DFT results

LDA gives C2 Si1 Ta1 Ti3 (Cmcm) a calculated E$_{gap}$ of 0.00 eV. r2SCAN gives Fr2 H4 Pt1 (I4/mmm) an enthalpy of formation of -0.44 eV atom⁻¹. HSE03 gives Bi5 In1 Sr2 (I4/mmm) (starting from orthorhombic Fmmm) a calculated E$_{gap}$ of 0.00 eV. r2SCAN+D4 gives C$_{16}$H$_6$S$_6$ (C2/c) (P = 0.5 GPa) a harmonic mean of the directional hole effective masses of 1.212 m0. HSE12s gives Co3 Mn5 Nb3 Zn1 (P3m1) a density of states within about 0.4 eV of the Fermi energy of 0.498 states/eV per atom, an electron spin polarization in an energy window around E$_F$ of 0.32 % and a maximum local spin moment of 3.764 Bohr magnetons. AM05 gives Nb2 Os3 Sn2 (R3m) an enthalpy of formation of -0.08 eV atom⁻¹. M06-HF gives Al3 N4 Sc1 (Amm2) (C2-type ordering) a median ħω of optical transitions of 14.66 eV. HSE06 predicts that C2 Ge1 Si3 (Cmc2$_1$) (+0.5% [100] uniaxial strain) has a lattice parameter a of 10.06 Å, a unit-cell edge length b of 5.756 Å, a lattice parameter c of 5.446 Å, a mass per unit volume of 3.808 g/cc, an average nearest-neighbour interatomic distance of 1.987 Å and a shortest bond length from C to its first coordination sphere of 1.915 Å. DD-RSH-CAM predicts that B2 S4 Sr1 (I4/m) has a calculated E$_{gap}$ of 4.33 eV. mBEEF predicts that Co1 Si1 Ta1 (Pnma) has a calculated E$_{gap}$ of 0.00 eV. PBEsol gives As1 Fe2 I1 (R3m) a net magnetic moment μ of 1.04 μB per atom. PBEsol predicts that Ba2Pd2Al (Fdd2) has an average volume per atom of 26.0 A^3/atom. r2SCAN predicts that Hf2 Mn3 Pt3 (Pmmm) has a net magnetic moment μ of 1.12 μB per atom. r2SCAN+rVV10 gives ZrTiPd2Si2 (R3m) (+0.8% biaxial strain in the (11-20) plane) a harmonic mean of the directional hole effective masses of 0.697 m0, an elastic strain energy of 1.810 meV atom⁻¹ and an average in-plane normal stress (+ tensile, − compressive) of 2.098 GPa. r2SCAN gives Mg3 Se7 Zn4 (R3m) an enthalpy of formation of -1.10 eV atom⁻¹. GAM gives V3S2Te4 (P3m1) (on the lattice of Nb3S2Te4) a net magnetic moment μ of 0.36 μB per atom. WC predicts that Li9NTe3 (Pm-3m) has an isotropic Poisson ratio (VRH) of 0.197, a polycrystalline longitudinal sound velocity of 4.484 km s⁻¹, a speed of sound (shear waves, polycrystal) of 2.753 km s⁻¹ and a θ$_D$ from elastic constants of 349.0 K. HISS predicts that Co1 Nb1 (Pnma) has a density of states within about 0.4 eV of the Fermi energy of 0.616 states/eV per atom. PET-OMat-S (machine-learned potential) gives Be1 Hg2 S1 Se2 (P3m1) a minimum optical phonon frequency ω$_{min}$ at the Γ point (imaginary modes negative) of -202.6 cm⁻¹. OFR2 predicts that As4 Mo1 Nb1 (P2/m) (shear strain of +0.75% between the [010] and [001] directions) has a density of states within about 0.4 eV of the Fermi energy of 0.362 states/eV per atom. r2SCAN gives In1 Ni5 P1 (P4/mmm) a bulk elastic modulus of 189 GPa. HSE06 predicts that Ir1 Ni5 (P$\bar{6}$2m) (P = 16 GPa) (remark: doubtful: the cells may be in different spin or electronic states, so their differences needn't come from the stated change) has an average volume per atom of 11.0 A^3/atom. HSE06 predicts that Os1 Pd6 Zn1 (P4/mmm) has a density of states within about 0.2 eV of the Fermi energy of 0.401 states/eV per atom. PET-OMAD-S+D3(BJ) (machine-learned potential) gives AuCuIn2Se2Te2 (C2) an average volume per atom of 27.3 A^3/atom.